DFT results

Compound, Symmetry, System, Functional, Remark, Surface energy per unit area [J/m²]
B2 iron rhodium, -, "(110) surface plane, film 6.3 angstroms in thickness", PW91, doubtful: it includes the strain energy of another functional's geometry, 1.86
Cu2MgSe4Sn, C2/m, "(100) surface plane, film 12.6 angstroms in thickness", PBEsol, doubtful: it includes the strain energy of another functional's geometry, 0.33
AuGaLi4Mg2, R3m, "(11-20) surface plane, film 11.5 angstroms in thickness", PBE, -, 0.75
GeSiTi, Fdd2, "(010) surface plane, film 6.4 angstroms in thickness", CHGNet 0.3.0 (machine-learned potential), -, 0.89
LaB6, Pm-3m, "(111) surface, 4.8 Å film", PBE, doubtful: it includes the strain energy of another functional's geometry, 1.64
D019 Co3W, P6_3/mmc, "(0001) surface plane, film 6.1 angstroms in thickness", EAM (force field), -, 1.95
FeB-type TiSi, Pnma, "(001) surface, 7.4 Å film", PBEsol, -, 2.69
Sb4SeTe5, C2/m, "(010) surface plane, film 8.5 angstroms in thickness", PBE, -, 0.23